{"compound": "triclinic CuSnH2F8", "space_group": "P-1, triclinic", "method": "r2SCAN+rVV10", "electron m* at 20° relative to [1−1−1] [m0]": 11, "electron m* at 14° relative to [101] [m0]": 15}
{"compound": "C6H7O2P", "space_group": "Pna21", "method": "r2SCAN+rVV10", "electron mass parallel to the c-axis [m0]": 1.9, "electron effective mass along the b axis [m0]": 2.0, "me*[100] [m0]": 33}
{"compound": "BaCo(SeO4)2", "space_group": "R-3", "method": "r2SCAN+U", "conduction-band effective mass parallel to the ab plane [m0]": 0.51, "electron mass parallel to the c-axis [m0]": 0.65}
{"compound": "orthorhombic Bi2TeS5", "space_group": "Cmcm, orthorhombic", "method": "r2SCAN+rVV10", "me*[100] [m0]": 0.056, "electron mass parallel to the c-axis [m0]": 0.78, "electron effective mass along the b axis [m0]": 3.0}
{"compound": "monoclinic C4H4N4O", "space_group": "P21/c, monoclinic", "method": "r2SCAN+rVV10", "electron effective mass along the b axis [m0]": 5.5, "conduction-band effective mass at 4° from the a axis [m0]": 12, "effective electron mass at 4° to the ab-plane normal [m0]": 42}
{"compound": "orthorhombic AgC3O4N", "space_group": "Pbca, orthorhombic", "method": "r2SCAN", "me*[100] [m0]": 6.3, "electron mass parallel to the c-axis [m0]": 6.8, "electron effective mass along the b axis [m0]": 9.8}
{"compound": "tetragonal Sr5Br8Cl2", "space_group": "P4/n, tetragonal", "method": "r2SCAN+rVV10", "conduction-band effective mass parallel to the ab plane [m0]": 0.81, "electron mass parallel to the c-axis [m0]": 0.67}
{"compound": "monoclinic As2O2Cl6", "space_group": "P21/c, monoclinic", "method": "r2SCAN+rVV10", "electron effective mass at 8° from the normal to the bc plane [m0]": 0.92, "electron effective mass along the b axis [m0]": 1.3, "me* at 8° from c [m0]": 1.6}
{"compound": "olivine dilithium tetrachlorozincate", "method": "r2SCAN", "electron effective mass along the b axis [m0]": 0.52, "electron mass parallel to the c-axis [m0]": 0.60, "me*[100] [m0]": 0.65}
{"compound": "monoclinic PbGaTaO5", "space_group": "C2/c, monoclinic", "method": "r2SCAN", "effective electron mass at 10° to the ab-plane normal [m0]": 0.75, "conduction-band effective mass at 10° from the a axis [m0]": 1.2, "electron effective mass along the b axis [m0]": 2.8}
{"compound": "CsDy(C2O4)(SO4)·H2O", "space_group": "P21/c", "method": "r2SCAN+rVV10", "electron effective mass along the b axis [m0]": 15, "me* at 2° from c [m0]": 20, "electron effective mass at 2° from the normal to the bc plane [m0]": 36}
{"compound": "monoclinic Ba2PbNpO6", "space_group": "C2/m, monoclinic", "method": "r2SCAN", "electron effective mass along the b axis [m0]": 2.1, "conduction-band effective mass at 16° from the a axis [m0]": 3.4, "effective electron mass at 16° to the ab-plane normal [m0]": 5.6}
{"compound": "trigonal TlCdTeCl", "space_group": "P3m1, trigonal", "method": "r2SCAN+rVV10", "conduction-band effective mass parallel to the ab plane [m0]": 0.16, "electron mass parallel to the c-axis [m0]": 1.6}
{"compound": "orthorhombic In2WO6", "space_group": "Pnnm, orthorhombic", "method": "r2SCAN", "electron effective mass along the b axis [m0]": 0.50, "electron mass parallel to the c-axis [m0]": 1.2, "me*[100] [m0]": 3.8}
{"compound": "ZrGeTeSe3", "space_group": "Cmc21", "method": "r2SCAN+rVV10", "me*[100] [m0]": 0.29, "electron effective mass along the b axis [m0]": 0.66, "electron mass parallel to the c-axis [m0]": 0.98}
{"compound": "rhombohedral CsIn2AcBr6", "space_group": "R3, rhombohedral", "method": "r2SCAN+rVV10", "conduction-band effective mass parallel to the ab plane [m0]": 1.3, "electron mass parallel to the c-axis [m0]": 1.2}